First-principles data

- pseudomorphic In₀.₅Ga₀.₅As/InP(001), mean line of the regular In atoms inside the In0.5Ga0.5As in a stack: HSE06 ΔSCF (remark: one small model of the interface; the alloy is an ordered stand-in) In 3d binding energy relative to gas-phase InCl₃ (solid referenced to the In₀.₅Ga₀.₅As valence band maximum, gas to the vacuum level) -9.50 eV